Relaxed structures from a DFT study of interstitial Si near the interface of Si4O5N2 on Si(001)

They can include metastable forms and reference structures, such as a clean host or a free molecule. Learned potentials proposed many of the starting structures, and made any amorphous part.

A periodic cell (H6N22O54Si155), relaxed in r2SCAN:
237
Lattice="11.5491 0 0 0 11.5491 0 -0.5436 -0.5228 28.8671" pbc="T T T"
O 10.933 7.327 0.055
O 0.396 11.395 0.286
O 3.295 11.363 0.331
Si 9.31 3.909 0.466
Si 10.301 11.461 0.495
Si 2.168 3.657 0.625
O 5.126 6.102 0.572
Si 4.547 7.612 0.64
Si 4.938 11.322 0.632
Si 5.139 3.372 0.769
Si 9.517 7.497 0.954
Si 2.256 7.65 1.023
Si 1.837 11.407 1.122
Si 9.57 1.857 1.765
O 5.564 8.142 1.799
Si 5.463 5.3 2.006
Si 1.794 5.587 2.035
Si 9.582 9.615 1.953
Si 5.467 1.551 2.099
Si 1.835 1.899 2.204
Si 9.41 5.557 2.168
Si 5.548 9.723 2.28
Si 1.82 9.484 2.392
Si 7.584 1.777 3.226
Si 11.352 1.905 3.392
Si 7.412 5.64 3.37
Si 11.402 5.593 3.427
Si 7.635 9.683 3.379
Si 3.661 5.607 3.505
Si 11.345 9.497 3.529
Si 3.692 1.775 3.615
Si 3.705 9.608 3.739
Si 7.509 3.692 4.715
Si 7.513 7.634 4.689
Si 11.368 -0.053 4.786
Si 7.594 -0.02 4.795
Si 11.36 7.531 4.816
Si 3.708 3.725 4.914
Si 11.383 3.734 4.859
Si 3.71 7.554 4.877
Si 3.654 -0.054 5.046
Si 9.413 7.558 6.14
Si 5.675 -0.087 6.22
Si 9.478 -0.069 6.195
Si 1.755 3.709 6.239
Si 5.66 3.699 6.212
Si 9.419 3.726 6.165
Si 1.745 7.56 6.19
Si 5.658 7.58 6.181
Si 1.68 -0.081 6.256
Si 9.43 5.653 7.546
Si 1.722 9.501 7.54
Si 9.45 9.505 7.515
Si 1.74 1.807 7.627
Si 5.649 1.796 7.61
Si 9.46 1.821 7.589
Si 5.664 5.649 7.556
Si 1.758 5.651 7.583
Si 5.636 9.506 7.552
Si 3.699 1.769 8.943
Si 3.713 5.645 8.923
Si 11.368 5.648 8.932
Si 3.666 9.507 8.878
Si 7.55 9.503 8.929
Si 11.369 9.5 8.911
Si 7.552 1.782 8.985
Si 11.378 1.796 8.975
Si 7.547 5.646 8.96
Si -0.157 -0.153 10.327
Si 3.681 -0.165 10.304
Si -0.156 3.716 10.309
Si 3.705 3.697 10.285
Si 7.543 3.715 10.317
Si -0.158 7.597 10.285
Si 3.677 7.603 10.267
Si 7.547 7.587 10.303
Si 7.542 -0.157 10.354
Si 5.595 7.646 11.636
Si 1.781 -0.181 11.709
Si 5.579 -0.173 11.702
Si 9.484 -0.165 11.715
Si 1.786 3.671 11.659
Si 5.612 3.707 11.671
Si 9.472 3.677 11.656
Si 1.765 7.556 11.673
Si 9.484 7.603 11.652
Si 9.529 5.637 12.915
Si 5.538 5.706 12.924
Si 5.588 1.762 13.036
Si 1.769 5.591 13.006
Si 1.77 1.755 13.067
Si 9.47 1.77 13.061
Si 1.819 9.444 13.111
Si 5.631 9.489 13.15
Si 9.483 9.471 13.115
Si 7.544 5.776 14.088
Si -0.161 1.702 14.443
Si 7.516 1.723 14.39
Si 3.695 1.815 14.448
Si -0.162 5.469 14.356
Si 3.673 5.676 14.397
Si -0.12 9.366 14.461
Si 7.583 9.583 14.546
Si 3.721 9.414 14.57
Si 7.352 3.849 15.316
Si -0.047 7.36 15.728
Si 7.574 7.521 15.667
Si -0.173 -0.251 15.796
Si 3.773 -0.116 15.794
Si 3.61 3.78 15.812
Si -0.244 3.578 15.87
Si 7.654 -0.037 16.045
Si 3.682 7.458 16.007
Si 9.086 3.8 16.786
Si 5.638 4.432 16.826
Si 9.525 6.993 16.881
Si 1.781 0.117 16.976
Si 5.769 6.79 16.962
H 1.769 1.616 17.067
Si 1.696 4.29 17.166
Si 5.622 -0.024 17.28
Si 1.702 6.776 17.254
Si 9.688 -0.144 17.468
N 9.334 5.337 17.5
O 8.302 2.707 17.799
O 5.484 10.121 18.175
N 5.65 1.346 18.415
O 6.065 3.954 18.377
O 9.57 10.085 18.417
O 10.157 1.023 18.541
O 6.234 6.969 18.528
N 9.856 7.492 18.524
Si 6.902 2.582 18.629
O 1.899 3.631 18.665
O 1.481 7.345 18.811
Si 9.714 5.875 19.069
Si 1.857 -0.179 19.28
O 3.52 8.682 19.424
N 3.583 -0.154 19.539
Si 9.46 8.836 19.452
Si 4.52 9.943 19.486
O 11.084 5.217 19.658
Si 4.526 1.276 19.766
N 0.985 1.256 19.876
Si 7.112 7.031 19.883
Si 10.801 1.185 20.035
Si 1.82 2.764 20.043
Si 2.012 8.38 19.962
N 7.849 8.604 20
N 1.226 9.933 20.03
O 7.381 2.286 20.138
N 8.382 5.831 20.145
N 3.419 2.4 20.567
O 7.569 -0.346 20.716
O 10.447 8.911 20.788
O 5.454 9.671 20.777
O 10.54 -0.147 20.897
O 10.056 2.355 20.9
H 6.113 6.874 20.942
Si 7.058 9.701 21.025
O 0.957 3.628 21.128
Si 0.241 5.114 21.146
Si 7.023 1.105 21.214
Si -0.063 10.122 21.163
N 5.348 1.089 21.317
O 1.93 7.729 21.473
Si 8.771 5.501 21.774
H 2.932 0.367 22.093
Si 3.854 1.505 22.056
N 10.458 5.666 22.113
O 8.388 3.997 22.218
Si 9.149 2.566 22.258
Si 1.808 6.3 22.378
O 7.952 1.487 22.478
H 3.179 5.812 22.605
O 7.915 6.569 22.639
O 7.361 9.243 22.564
O 0.598 10.382 22.622
Si 7.159 7.825 23.322
O 5.552 7.546 23.352
O 3.903 2.022 23.6
O 10.088 2.472 23.555
Si 10.796 6.297 23.671
O 10.514 7.906 23.875
N 0.928 5.982 24.004
Si 0.979 10.907 24.121
H 7.02 4.414 24.347
O 3.163 8.174 24.328
O 2.465 -0.045 24.401
O -0.02 0.546 24.538
O 9.646 5.605 24.579
Si 4.65 7.613 24.69
Si 3.536 1.074 24.905
Si 10.462 1.688 24.91
N 7.747 7.793 24.931
N 0.795 9.486 25.056
N 7.056 5.001 25.167
Si 10.788 8.814 25.209
Si 8.313 6.142 25.337
O 4.871 0.317 25.416
O 4.561 6.124 25.36
O 9.716 9.995 25.396
Si 2.133 8.578 25.549
O 9.192 0.997 25.642
Si 1.339 5.692 25.748
N 5.313 8.718 25.823
O -0.467 2.786 25.901
Si 6.998 8.903 26.042
N 7.23 10.624 26.028
O 2.989 2.014 26.102
Si 8.858 -0.468 26.248
O 2.411 4.529 26.181
Si 5.682 5.231 26.156
O 1.853 7.144 26.255
O 10.818 7.912 26.543
Si 5.891 -0.007 26.649
O 2.889 9.5 26.63
N 5.038 3.759 26.752
N -0.032 5.315 26.771
Si 3.333 3.391 26.926
N 8.799 6.21 26.953
Si -0.398 3.69 27.228
Si 4.379 9.205 27.166
O 6.447 1.385 27.269
Si 10.421 6.54 27.311
O 6.242 6.118 27.41
O 7.4 8.452 27.558
O 9.206 11.032 27.835
Si 6.03 2.84 27.889
N 5.058 10.623 27.878
Si 7.58 6.868 27.959
O 9.835 3.674 28.148
O 0.675 2.97 28.184
O 4.294 7.985 28.207
O 7.388 3.518 28.455
H 1.191 7.352 28.532
N 3.139 3.111 28.661

A periodic cell (H6N22O54Si155, charge +2), relaxed in HSE06:
237
Lattice="11.5491 0 0 0 11.5491 0 -0.5436 -0.5228 28.8671" pbc="T T T"
O 10.898 7.302 0.165
O 3.289 11.329 0.333
O 0.386 11.363 0.317
Si 10.296 11.427 0.533
Si 9.289 3.841 0.59
O 5.14 6.044 0.607
Si 4.925 11.268 0.648
Si 2.191 3.575 0.688
Si 4.556 7.55 0.675
Si 5.182 3.308 0.853
Si 9.461 7.459 1.02
Si 2.261 7.592 1.053
Si 1.836 11.36 1.14
Si 9.556 1.796 1.837
O 5.559 8.095 1.832
Si 9.548 9.589 1.982
Si 5.475 1.473 2.148
Si 5.463 5.262 2.054
Si 1.788 5.532 2.057
Si 9.375 5.523 2.24
Si 1.835 1.834 2.251
Si 5.528 9.677 2.301
Si 1.807 9.435 2.4
Si 7.576 1.726 3.276
Si 11.35 1.868 3.429
Si 7.386 5.613 3.429
Si 11.395 5.564 3.447
Si 7.61 9.662 3.403
Si 3.645 5.572 3.526
Si 11.33 9.462 3.534
Si 3.692 1.733 3.648
Si 3.683 9.574 3.751
Si 7.49 3.655 4.742
Si 7.494 7.619 4.712
Si 7.578 -0.058 4.83
Si 11.349 7.504 4.826
Si 11.357 11.456 4.795
Si 3.698 3.695 4.928
Si 11.372 3.709 4.874
Si 3.694 7.523 4.886
Si 3.639 11.454 5.063
Si 9.399 7.539 6.144
Si 9.473 -0.098 6.201
Si 1.743 3.69 6.243
Si 5.642 3.678 6.224
Si 9.406 3.706 6.169
Si 1.73 7.54 6.194
Si 5.638 7.563 6.191
Si 5.656 11.432 6.229
Si 1.663 -0.108 6.259
Si 9.413 5.635 7.542
Si 1.705 9.481 7.538
Si 9.44 9.485 7.512
Si 1.722 1.787 7.614
Si 5.624 1.772 7.597
Si 9.45 1.8 7.575
Si 1.743 5.635 7.581
Si 5.646 5.633 7.554
Si 5.616 9.487 7.555
Si 3.678 1.758 8.919
Si 7.533 1.765 8.945
Si 3.697 5.64 8.914
Si 7.53 5.636 8.949
Si 11.35 5.639 8.921
Si 3.646 9.501 8.868
Si 7.536 9.496 8.911
Si 11.353 9.491 8.901
Si 11.362 1.786 8.956
Si 3.659 7.602 10.249
Si -0.177 -0.155 10.304
Si 3.659 -0.163 10.277
Si 7.522 -0.154 10.317
Si -0.176 3.705 10.285
Si 3.686 3.683 10.253
Si 7.519 3.688 10.273
Si -0.176 7.592 10.265
Si 7.53 7.587 10.276
Si 1.771 3.67 11.62
Si 5.595 3.691 11.623
Si 9.438 3.653 11.606
Si 1.745 7.565 11.644
Si 9.462 7.609 11.62
Si 5.582 7.663 11.601
Si 1.762 -0.166 11.675
Si 5.563 -0.157 11.655
Si 9.456 -0.149 11.673
Si 9.482 5.618 12.834
Si 5.537 5.7 12.839
Si 1.757 5.593 12.949
Si 1.744 1.766 13.035
Si 5.563 1.762 13.006
Si 9.444 1.769 13.039
Si 1.802 9.468 13.065
Si 5.619 9.526 13.099
Si 9.445 9.498 13.058
Si 7.516 5.774 14.029
Si -0.209 5.437 14.234
Si 3.693 5.682 14.297
Si -0.18 1.729 14.417
Si 7.485 1.735 14.364
Si 3.664 1.837 14.413
Si -0.157 9.417 14.377
Si 3.714 9.452 14.506
Si 7.56 9.618 14.502
Si 7.327 3.862 15.281
Si -0.131 7.364 15.509
Si 7.529 7.541 15.578
Si 3.609 3.821 15.736
Si -0.213 -0.227 15.772
Si 3.748 -0.092 15.769
Si -0.266 3.619 15.826
Si 3.741 7.477 15.865
Si 7.633 -0.008 16.029
Si 9.064 3.849 16.741
Si 9.486 7.056 16.749
Si 5.619 4.446 16.787
Si 1.741 0.167 16.943
Si 5.787 6.795 16.942
Si 1.681 6.888 16.895
Si 1.701 4.38 17.048
H 1.722 1.659 17.102
Si 5.589 -0.022 17.254
N 9.294 5.413 17.418
Si 9.679 -0.031 17.46
O 8.301 2.749 17.788
O 5.355 10.111 18.135
O 1.361 7.881 18.223
O 6.017 3.933 18.34
N 5.649 1.321 18.436
N 9.785 7.619 18.392
O 6.292 6.994 18.506
O 9.535 10.239 18.464
O 10.245 1.098 18.564
Si 6.896 2.6 18.598
O 1.987 3.713 18.55
Si 9.705 5.999 18.941
Si 1.868 0.008 19.264
Si 9.392 8.92 19.368
O 11.138 5.448 19.475
O 3.464 8.629 19.539
Si 4.481 9.907 19.479
N 3.564 -0.145 19.647
Si 1.882 8.265 19.667
Si 4.564 1.29 19.786
N 1.06 1.48 19.946
Si 7.151 7.066 19.876
Si 10.872 1.333 20.041
Si 1.921 3.053 20.016
N 7.835 8.672 20.01
O 7.368 2.321 20.116
N 8.496 5.938 20.127
N 1.374 9.987 20.265
N 3.477 2.494 20.571
O 1.41 7.06 20.686
O 10.443 9.012 20.708
O 5.451 9.709 20.746
O 7.576 -0.296 20.825
Si 0.435 5.677 20.836
O 10.157 2.478 20.929
H 6.157 6.865 20.933
O 10.657 -0.002 20.961
O 1.322 4.274 20.985
Si 7.047 9.741 21.064
Si 7.06 1.185 21.24
Si -0.119 10.186 21.16
N 5.363 1.128 21.358
Si 9.009 5.671 21.738
Si 2.539 10.222 21.876
H 2.867 0.487 22.03
N 10.752 5.894 22.039
Si 3.924 1.678 22.057
O 8.632 4.173 22.212
Si 9.243 2.692 22.283
O 7.986 1.672 22.463
O 8.082 6.715 22.553
O 7.307 9.272 22.595
O 0.829 10.439 22.613
Si 7.206 7.824 23.33
O 5.615 7.46 23.371
O 3.888 2.033 23.62
O 10.142 2.474 23.593
Si 10.948 6.19 23.736
H 1.218 4.738 23.765
O 10.804 7.791 24.05
H 7.057 4.402 24.34
N 0.843 5.489 24.326
O 3.202 8.095 24.349
Si 1.01 10.945 24.334
O 2.509 -0.022 24.407
O 9.623 5.584 24.452
O -0.019 0.562 24.576
Si 4.695 7.522 24.706
N 7.811 7.77 24.927
Si 3.601 1.084 24.965
Si 10.433 1.703 24.976
N 0.855 9.49 25.137
N 7.093 4.973 25.17
Si 8.36 6.108 25.334
O 4.923 0.302 25.419
O 4.595 6.037 25.371
Si 10.864 8.757 25.362
O 9.781 9.942 25.446
O 9.182 0.928 25.623
Si 2.187 8.492 25.573
N 5.349 8.638 25.833
O 11.014 2.773 26.005
Si 1.325 5.554 25.989
N 7.253 10.564 26.043
O 3.026 1.999 26.139
Si 7.03 8.843 26.056
Si 5.724 5.16 26.182
O 1.783 7.085 26.234
Si 8.877 11.024 26.283
O 2.466 4.49 26.401
O 2.938 9.407 26.647
Si 5.921 -0.067 26.685
O 10.866 7.901 26.709
N 5.089 3.691 26.807
N 8.851 6.173 26.949
N -0.021 5.253 27.015
Si 3.397 3.33 27.054
Si 4.429 9.119 27.196
O 6.463 1.318 27.313
Si -0.405 3.616 27.383
O 6.283 6.056 27.419
Si 10.437 6.507 27.442
O 7.435 8.39 27.56
N 5.071 10.557 27.889
O 9.22 11.016 27.858
Si 6.064 2.77 27.958
Si 7.614 6.808 27.968
O 0.72 2.852 28.227
O 4.324 7.904 28.227
O 9.866 3.585 28.322
O 7.421 3.447 28.501
H 1.199 7.292 28.56
N 3.18 3.013 28.749

A periodic cell (H6N22O54Si155, charge +1, net moment 1 μB), relaxed in HSE06:
237
Lattice="11.5491 0 0 0 11.5491 0 -0.5436 -0.5228 28.8671" pbc="T T T"
O 10.968 7.458 0.189
O 0.429 11.395 0.331
O 3.325 11.361 0.325
O 5.177 6.11 0.602
Si 4.599 7.621 0.644
Si 4.965 11.333 0.638
Si 10.342 11.469 0.553
Si 2.223 3.64 0.659
Si 9.36 3.941 0.669
Si 5.241 3.388 0.901
Si 9.523 7.545 1.045
Si 2.305 7.643 1.046
Si 1.88 11.401 1.146
Si 9.592 1.846 1.841
O 5.627 8.169 1.776
Si 1.805 5.58 2.043
Si 9.577 9.654 2.018
Si 5.497 5.349 2.067
Si 5.503 1.525 2.152
Si 1.86 1.888 2.225
Si 9.402 5.616 2.29
Si 5.564 9.733 2.291
Si 1.837 9.472 2.401
Si 7.604 1.758 3.277
Si 11.382 1.89 3.426
Si 7.628 9.701 3.419
Si 3.659 5.605 3.519
Si 11.429 5.603 3.464
Si 7.404 5.673 3.455
Si 11.365 9.488 3.546
Si 3.707 1.761 3.638
Si 3.716 9.59 3.741
Si 7.504 3.685 4.737
Si 7.503 7.659 4.736
Si 11.379 -0.071 4.797
Si 7.591 -0.025 4.838
Si 11.368 7.53 4.839
Si 3.709 3.718 4.918
Si 11.388 3.728 4.871
Si 3.703 7.543 4.887
Si 3.649 -0.077 5.048
Si 9.412 7.545 6.15
Si 5.659 -0.113 6.221
Si 9.487 -0.097 6.198
Si 1.754 3.691 6.239
Si 5.649 3.681 6.217
Si 9.418 3.708 6.164
Si 1.743 7.545 6.2
Si 5.64 7.568 6.197
Si 1.677 -0.111 6.255
Si 9.414 5.63 7.54
Si 1.704 9.478 7.537
Si 9.441 9.483 7.512
Si 1.72 1.779 7.605
Si 5.619 1.767 7.588
Si 9.45 1.794 7.569
Si 1.741 5.629 7.577
Si 5.644 5.628 7.551
Si 5.608 9.488 7.552
Si 3.669 1.724 8.905
Si 7.528 1.734 8.931
Si 11.358 1.758 8.948
Si 3.69 5.613 8.906
Si 7.526 5.61 8.942
Si 11.347 5.613 8.919
Si 3.638 9.475 8.863
Si 7.528 9.47 8.902
Si 11.35 9.467 8.899
Si 3.663 3.644 10.229
Si 3.641 7.57 10.24
Si -0.19 3.668 10.277
Si 7.504 3.651 10.255
Si -0.191 7.562 10.261
Si 7.513 7.557 10.268
Si 3.638 11.349 10.269
Si -0.192 11.36 10.3
Si 7.505 11.36 10.307
Si 1.757 3.605 11.605
Si 5.568 3.625 11.586
Si 9.416 3.594 11.59
Si 1.727 7.512 11.639
Si 5.559 7.613 11.59
Si 9.442 7.564 11.611
Si 5.54 11.332 11.638
Si 9.435 -0.206 11.664
Si 1.742 11.323 11.67
Si 5.49 5.624 12.793
Si 9.45 5.559 12.807
Si 1.731 5.525 12.927
Si 1.724 1.698 13.025
Si 5.523 1.701 12.973
Si 9.415 1.706 13.025
Si 1.768 9.404 13.069
Si 9.415 9.441 13.059
Si 5.582 9.466 13.091
Si 7.462 5.683 13.974
Si -0.24 5.344 14.199
Si 7.435 1.649 14.322
Si 3.664 5.585 14.27
Si -0.206 1.628 14.394
Si 3.644 1.733 14.404
Si -0.193 9.336 14.387
Si 3.679 9.383 14.507
Si 7.515 9.551 14.494
Si 7.285 3.773 15.228
Si -0.186 7.252 15.488
Si 7.437 7.437 15.516
Si 3.57 3.716 15.708
Si 3.696 -0.177 15.793
Si 11.246 3.515 15.787
Si 3.69 7.376 15.826
Si -0.222 11.244 15.777
Si 7.552 -0.066 16.007
Si 9.377 6.876 16.641
Si 9.014 3.703 16.696
Si 5.584 4.341 16.744
Si 1.642 6.748 16.856
Si 5.717 6.681 16.912
Si 1.709 0.114 16.993
H 1.69 1.612 17.005
Si 1.658 4.253 17.028
Si 5.522 -0.108 17.308
Si 9.598 -0.089 17.394
N 9.216 5.258 17.384
O 8.234 2.594 17.707
N 9.564 7.5 18.241
O 1.373 7.703 18.174
O 5.303 10.055 18.22
O 6.01 3.853 18.288
O 9.29 10.135 18.285
N 5.586 1.256 18.447
O 1.913 3.595 18.525
O 6.194 6.805 18.488
O 10.174 0.964 18.551
Si 6.85 2.498 18.574
Si 9.595 5.92 18.892
Si 9.144 8.811 19.17
Si 1.795 -0.143 19.326
O 11.04 5.424 19.446
Si 1.808 8.249 19.61
O 3.401 8.583 19.558
Si 4.382 9.88 19.564
N 3.494 -0.184 19.662
Si 4.482 1.244 19.815
N 0.989 1.365 19.939
Si 7.035 6.961 19.861
N 7.615 8.601 19.892
N 1.119 9.85 19.942
Si 10.825 1.143 20.041
Si 1.853 2.934 20.008
O 7.388 2.272 20.078
N 8.436 5.883 20.138
O 10.181 8.765 20.441
N 3.419 2.453 20.58
O 1.354 7.001 20.627
O 7.51 -0.344 20.769
Si 0.404 5.634 20.769
O 5.346 9.682 20.848
O 10.571 -0.234 20.875
O 10.139 2.306 20.94
O 1.238 4.206 20.928
Si -0.306 9.857 20.906
H 6.081 6.736 20.951
Si 6.96 9.701 21.011
Si 7.033 1.152 21.212
N 5.354 1.152 21.344
Si 9.022 5.614 21.73
N 10.765 5.883 22.033
Si 3.906 1.647 22.112
O 8.734 4.103 22.243
H 2.975 0.538 22.275
Si 9.273 2.582 22.294
O 7.975 1.614 22.449
O 7.377 9.233 22.52
O 8.121 6.645 22.603
Si 0.894 9.409 22.852
O 1.084 11.068 22.936
Si 7.284 7.827 23.308
O 5.699 7.455 23.384
O 10.207 2.332 23.595
O 4.052 2.205 23.651
H 1.457 4.939 23.722
Si 11.016 6.191 23.706
O 10.916 7.839 24.037
N 0.906 5.513 24.344
O 3.307 8.119 24.317
H 7.156 4.471 24.399
Si 1.255 -0.229 24.525
O 9.721 5.66 24.51
Si 4.794 7.56 24.71
O 2.767 0.13 24.804
N 7.89 7.851 24.921
N 0.954 9.567 24.877
Si 3.829 1.332 25.029
O 0.212 0.805 25.115
Si 10.482 1.816 25.093
N 7.2 5.046 25.227
Si 10.933 8.849 25.334
O 4.695 6.098 25.421
Si 8.449 6.2 25.357
O 9.887 10.052 25.413
O 5.179 0.596 25.48
Si 2.286 8.562 25.494
O 9.232 1.006 25.702
N 5.41 8.717 25.821
O 10.816 3.054 26.042
Si 1.395 5.652 26.003
Si 7.092 8.923 26.049
N 7.334 10.636 26.065
O 3.168 2.221 26.18
Si 5.836 5.24 26.235
O 1.813 7.205 26.186
Si 8.954 -0.464 26.3
O 2.58 4.683 26.5
O 2.969 9.497 26.588
Si 6.046 0.046 26.745
O 10.963 8.06 26.715
N 5.21 3.792 26.894
N 0.06 5.406 27.05
N 8.947 6.31 26.97
Si 3.505 3.497 27.125
Si 4.464 9.211 27.163
Si -0.374 3.784 27.431
O 6.606 1.368 27.493
O 6.374 6.158 27.463
Si 10.526 6.662 27.466
O 7.493 8.489 27.563
N 5.109 10.64 27.872
O 9.292 11.011 27.872
Si 6.167 2.853 28.038
Si 7.7 6.921 27.991
O 0.803 2.954 28.146
O 4.321 7.989 28.19
O 7.535 3.553 28.527
O 10.013 3.79 28.515
H 1.266 7.353 28.546
N 3.246 3.114 28.796

A periodic cell (H6N22O54Si155, charge +1, net moment 1 μB), relaxed in HSE06:
237
Lattice="11.5491 0 0 0 11.5491 0 -0.5436 -0.5228 28.8671" pbc="T T T"
O 10.941 7.423 0.177
O 0.438 11.39 0.359
O 3.36 11.391 0.385
O 5.223 6.095 0.648
Si 10.35 11.483 0.589
Si 2.236 3.619 0.655
Si 9.359 3.929 0.671
Si 4.629 7.596 0.721
Si 4.996 11.328 0.708
Si 5.249 3.371 0.89
Si 9.507 7.53 1.052
Si 2.321 7.637 1.069
Si 1.895 11.402 1.171
Si 9.593 1.851 1.87
O 5.567 8.122 1.937
Si 1.816 5.565 2.044
Si 9.579 9.645 2.02
Si 5.513 5.308 2.101
Si 5.518 1.533 2.186
Si 1.866 1.889 2.244
Si 9.408 5.602 2.296
Si 1.853 9.469 2.421
Si 5.558 9.718 2.362
Si 7.613 1.761 3.306
Si 11.389 1.899 3.443
Si 7.643 9.691 3.438
Si 3.662 5.594 3.533
Si 11.439 5.598 3.465
Si 7.418 5.655 3.477
Si 11.37 9.484 3.549
Si 3.711 1.77 3.657
Si 3.705 9.603 3.791
Si 7.511 7.649 4.746
Si 11.378 -0.072 4.799
Si 7.514 3.68 4.765
Si 11.372 7.526 4.84
Si 7.596 -0.03 4.852
Si 3.707 3.719 4.94
Si 11.393 3.734 4.885
Si 3.702 7.538 4.899
Si 3.643 -0.06 5.076
Si 5.661 -0.113 6.231
Si 9.492 -0.097 6.206
Si 5.651 3.681 6.23
Si 9.426 3.708 6.182
Si 1.742 7.543 6.205
Si 9.419 7.54 6.155
Si 5.642 7.564 6.201
Si 1.667 -0.105 6.267
Si 1.753 3.694 6.254
Si 9.417 5.632 7.548
Si 1.701 9.478 7.538
Si 9.443 9.481 7.514
Si 1.711 1.781 7.615
Si 5.62 1.766 7.595
Si 9.454 1.792 7.576
Si 1.737 5.633 7.585
Si 5.644 5.629 7.557
Si 5.606 9.485 7.553
Si 3.665 1.723 8.904
Si 7.529 1.735 8.932
Si 3.688 5.618 8.906
Si 7.526 5.614 8.943
Si 11.346 5.617 8.926
Si 3.635 9.476 8.861
Si 7.528 9.471 8.898
Si 11.349 9.468 8.901
Si 11.355 1.76 8.959
Si 3.656 3.646 10.219
Si 7.502 3.654 10.248
Si 3.637 7.574 10.238
Si -0.194 3.674 10.28
Si -0.194 7.567 10.264
Si 7.511 7.561 10.265
Si 3.632 11.349 10.265
Si 7.503 11.361 10.302
Si 11.354 11.361 10.301
Si 1.754 3.61 11.599
Si 5.562 3.629 11.567
Si 9.41 3.6 11.582
Si 1.724 7.516 11.637
Si 5.556 7.619 11.583
Si 9.437 7.57 11.609
Si 5.536 11.335 11.627
Si 9.429 -0.202 11.659
Si 1.738 11.325 11.667
Si 5.481 5.623 12.773
Si 9.441 5.564 12.799
Si 1.726 5.527 12.919
Si 1.719 1.704 13.015
Si 5.515 1.71 12.951
Si 9.408 1.714 13.011
Si 1.763 9.408 13.064
Si 9.408 9.447 13.054
Si 5.577 9.473 13.081
Si 7.447 5.684 13.956
Si -0.249 5.343 14.185
Si 7.423 1.667 14.297
Si 3.663 5.589 14.255
Si -0.215 1.635 14.377
Si 3.643 1.741 14.385
Si -0.201 9.338 14.377
Si 3.675 9.391 14.496
Si 7.506 9.563 14.484
Si 7.277 3.781 15.219
Si -0.203 7.251 15.471
Si 7.412 7.441 15.488
Si 3.567 3.721 15.692
Si 3.697 -0.163 15.775
Si 11.236 3.517 15.776
Si 3.686 7.381 15.806
Si -0.229 11.253 15.755
Si 7.538 -0.037 15.977
Si 9.346 6.861 16.601
Si 9.004 3.702 16.691
Si 5.574 4.354 16.731
Si 1.637 6.743 16.819
H 1.683 1.651 16.941
Si 5.706 6.691 16.904
Si 1.705 0.154 16.952
Si 1.653 4.256 17.004
Si 5.518 -0.079 17.294
Si 9.578 -0.057 17.349
N 9.2 5.256 17.379
O 8.221 2.602 17.708
O 1.382 7.701 18.136
N 9.489 7.514 18.186
O 5.315 10.084 18.207
O 9.214 10.164 18.213
O 6 3.877 18.278
N 5.574 1.282 18.437
O 10.164 0.972 18.523
O 1.913 3.615 18.509
O 6.183 6.815 18.481
Si 6.834 2.521 18.57
Si 9.565 5.954 18.876
Si 9.084 8.841 19.094
Si 1.793 -0.113 19.274
O 11.016 5.482 19.439
O 3.421 8.6 19.518
Si 4.385 9.91 19.543
N 3.486 -0.16 19.63
Si 1.829 8.273 19.553
Si 4.468 1.268 19.804
N 1.129 9.869 19.847
N 0.978 1.386 19.91
Si 7.016 6.996 19.856
N 7.583 8.639 19.871
Si 10.816 1.148 20.013
Si 1.838 2.956 19.991
O 7.351 2.309 20.082
N 8.429 5.93 20.146
O 10.164 8.78 20.311
N 3.397 2.467 20.578
O 1.38 7.029 20.586
Si 0.409 5.682 20.737
O 7.505 -0.307 20.787
O 10.592 -0.242 20.828
O 5.333 9.722 20.841
Si -0.3 9.84 20.787
O 10.119 2.297 20.922
O 1.214 4.24 20.898
H 6.065 6.774 20.951
Si 6.947 9.736 21.005
Si 7.007 1.188 21.22
N 5.324 1.155 21.34
Si 9.031 5.673 21.735
N 10.792 6.004 22.026
Si 3.861 1.625 22.104
H 2.886 0.536 22.235
Si 9.283 2.599 22.29
O 8.823 4.152 22.252
O 7.947 1.683 22.448
O 7.369 9.246 22.506
O 8.088 6.657 22.622
Si 0.564 9.116 22.767
O 0.733 10.697 23.183
Si 7.253 7.859 23.321
O 5.658 7.536 23.43
O 10.216 2.311 23.581
O 4.037 2.134 23.653
H 1.717 5.512 23.747
Si 11.084 6.327 23.683
O 11.04 8.134 23.92
H 7.112 4.583 24.297
N 0.954 5.702 24.385
O 9.808 5.89 24.531
O 3.262 8.186 24.502
Si 1.185 -0.38 24.676
O 2.707 0.078 24.698
Si 4.766 7.61 24.778
N 7.904 7.888 24.917
Si 3.776 1.249 25.02
O 0.221 0.804 25.14
Si 10.497 1.802 25.083
N 7.206 5.082 25.17
O 4.686 6.107 25.41
Si 8.447 6.247 25.352
N 0.984 9.636 25.449
O 5.106 0.498 25.521
Si 10.992 8.95 25.469
O 9.867 10.067 25.501
O 9.225 1.03 25.702
Si 2.306 8.601 25.771
N 5.456 8.712 25.896
O 10.82 3.055 26.02
Si 1.412 5.685 26.079
Si 7.133 8.94 26.07
N 7.339 10.653 26.096
O 3.159 2.163 26.18
Si 5.835 5.242 26.201
Si 8.943 -0.416 26.346
O 1.905 7.186 26.416
O 2.568 4.633 26.467
O 10.891 7.889 26.62
Si 6.04 0.043 26.775
O 3.093 9.489 26.826
N 5.21 3.788 26.862
N 8.902 6.22 26.98
Si 3.505 3.46 27.097
N 0.065 5.351 27.075
Si 4.598 9.189 27.294
O 6.612 1.397 27.447
Si -0.361 3.727 27.431
O 6.356 6.147 27.443
Si 10.48 6.559 27.468
O 7.561 8.466 27.566
O 9.283 -0.468 27.917
Si 6.17 2.866 28.018
Si 7.683 6.885 27.996
N 5.212 10.639 27.98
O 0.81 2.893 28.15
O 4.511 7.968 28.32
O 7.534 3.562 28.53
O 10.021 3.737 28.513
H 1.233 7.366 28.597
N 3.256 3.105 28.782
